DFT results

crystal; space group; case; functional; result
CuAuSn; I4/mmm; Ga substituting for Au, 1 in 10; r2SCAN+D3(BJ)-ATM; density of states within about 0.4 eV of the Fermi level 0.294 states/eV per atom
Zr3Ir2RhAl3; #157; neutral Ir-site vacancy (V(Ir)), 27-atom cell; r2SCAN+SOC; density of states within about 0.4 eV of the Fermi level 0.561 states/eV per atom
Au4In7Bi; #215; neutral native Au interstitial (Au(i)), 24-atom cell; r2SCAN+rVV10; density of states within about 0.4 eV of the Fermi level 0.329 states/eV per atom
V4Mn3Mo; Im-3m; -; LDA (VWN); "density of states within about 0.4 eV of the Fermi level 0.689 states/eV per atom; spin polarisation near the Fermi level -5.19 %; largest spin moment on one atom 0.322 μB"
BaMgAg; Pnma; -; GGA-PBEsol; density of states within about 0.4 eV of the Fermi level 0.696 states/eV per atom
FeB; #63; substitutional Si on the Fe site (Si(Fe)), 1 in 12; HSE06 hybrid DFT; "density of states within about 0.4 eV of the Fermi level 0.223 states/eV per atom; spin polarisation near the Fermi level -14.46 %; net spin moment of the cell 28.91 μB; largest spin moment on one atom 2.949 μB"
W4MoGe5Si5; #8; -; r2SCAN meta-GGA; density of states within about 0.4 eV of the Fermi level 0.151 states/eV per atom
VRh6Ga; P4/mmm; -; SG4; density of states within about 0.4 eV of the Fermi level 0.924 states/eV per atom
MoW3Te8; Pm; -; rev-vdW-DF2; density of states within about 0.4 eV of the Fermi level 0.283 states/eV per atom
La2Ni4AgP3; #115; neutral La-site vacancy (V(La)), 30-atom cell; WC; density of states within about 0.4 eV of the Fermi level 0.596 states/eV per atom
AuCu5Sn6; #162; -; GGA-PBEsol; density of states within about 0.4 eV of the Fermi level 0.335 states/eV per atom
CaNi8; #139; neutral O in an interstitial position (O(i)), 27-atom cell; GGA-PBEsol; "density of states within about 0.4 eV of the Fermi level 1.469 states/eV per atom; spin polarisation near the Fermi level -53.40 %; net spin moment of the cell 11.42 μB; largest spin moment on one atom 0.561 μB"
ZrPdIn2; P4/mmm; neutral In interstitial, 32-atom cell; rev-vdW-DF2; density of states within about 0.4 eV of the Fermi level 0.461 states/eV per atom
ZrNbGe2Sb2; #99; neutral Zr-site vacancy (V(Zr)), 24-atom cell; OFR2; density of states within about 0.4 eV of the Fermi level 0.373 states/eV per atom
BaHfP2; #12; -; r2SCAN meta-GGA; "density of states within about 0.4 eV of the Fermi level 0.150 states/eV per atom; shear modulus (Hill average) 48.89 GPa; Young's modulus (Hill average) 121.0 GPa; Poisson's ratio (Hill average) 0.238; longitudinal speed of sound in a polycrystal 4.718 km/s; transverse speed of sound in a polycrystal 2.768 km/s"
Mo3Al2C; #213; substitutional Cd on the Mo site (Cd(Mo)), 1 in 12; GGA-PBEsol; density of states within about 0.4 eV of the Fermi level 0.588 states/eV per atom